Formula & Symmetry & Functional & ΔE$_g$ (direct minus fundamental, G0W0 from r²SCAN) [eV] \\
\hline
K$_2$SiP$_2$ & Ibam & G0W0@r²SCAN & 0.54 \\